Calculated properties

[optB88-vdW] A15 Zr3Au (Pm-3n): DOS within ~0.4 eV of E_F = 1.070 states/eV per atom
[r²SCAN] NiPt3Co2 (P-3, no. 147), neutral v_Pt defect, 36-atom supercell, elemental reference states (remark: doubtful: it includes the strain energy of another functional's geometry): formation energy = 1.32 eV